At the r2SCAN+rVV10 shifted to the HSE06 gap level, Na2CaPbCl6 in R3 shows a no(589 nm) of 1.80 and a refractive index n in the crystallographic c direction at λ = 589 nm of 1.79. According to r2SCAN, SrPd2Si2 in I4/mmm has a single-crystal elastic constant C11 of 166 GPa, a single-crystal elastic constant C12 of 59.5 GPa, a single-crystal elastic constant C13 of 77.3 GPa, a single-crystal elastic constant C33 of 144 GPa, a single-crystal elastic constant C44 of 58.6 GPa and a single-crystal elastic constant C66 of 37.5 GPa. In experiments on CuGaS2 (I-42d), the electron mass is 0.13 m_e (phase-shift-difference). At the r2SCAN level, chalcopyrite copper gallium sulfide in I-42d shows an electron effective mass of 0.19 m_0. At the r2SCAN level, La5InGa4 in P4/mmm shows an ε″ (interband, 0.5 eV) of 20, an ε″ (interband, 0.75 eV) of 36, an ε″ (interband, 1 eV) of 47, an ε″ (interband, 1.25 eV) of 50, an ε″ (interband, 1.5 eV) of 38 and an ε″ (interband, 2 eV) of 24. At the r2SCAN level, Hf2Zr6Pd3Ag in P4/mmm shows a reflectance at a wavelength of 450 nm of 58 %, a reflectance at a wavelength of 550 nm of 60 %, a reflectance at a wavelength of 633 nm of 63 % and a reflectance at a wavelength of 650 nm of 63 %. At the r2SCAN level, Au8Zn5Ga in I-4 shows a Re(ε) at 633 nm of -26 and an absorptive part ε2 of the complex permittivity for 633 nm light of 11. According to r2SCAN shifted to the HSE06 gap, RbTlAgF6 in C2 has a RI at 589 nm (36° from the c axis) of 1.45, a principal refractive index at 589 nm (39° from a) of 1.56 and a refractive index for 589 nm light polarised parallel to the b-axis of 1.59. According to r2SCAN, Sr2Ni3PdGe4 in P-4m2 has an ε″ (interband, 0.5 eV) of 71, an ε″ (interband, 0.75 eV) of 58, an ε″ (interband, 1 eV) of 34, an ε″ (interband, 1.25 eV) of 26, an ε″ (interband, 1.5 eV) of 15 and an ε″ (interband, 2 eV) of 9.4. At the r2SCAN+rVV10 level, AgInGeSe4 in I-4 shows an average net Bader charge per Ag atom of 0.32 e, an average net Bader charge per In atom of 1.12 e, an average net Bader charge per Ge atom of 1.03 e and an average net Bader charge per Se atom of -0.62 e. At the r2SCAN level, YSbO4 in P-1 shows a hole effective mass along a direction 16° from [01−1] of 7.3 m_0, a m* of holes at 20° from the a-axis of 13 m_0 and a hole effective mass along a direction 13° from [1−1−1] of 23 m_0. According to r2SCAN+rVV10, C11H11BrN2O2 in P2_1 has an electron effective mass of 6.30 m_0. According to r2SCAN+U+rVV10, CsMnSn2Cl8 in P-1 has a volume of 29 A^3/atom.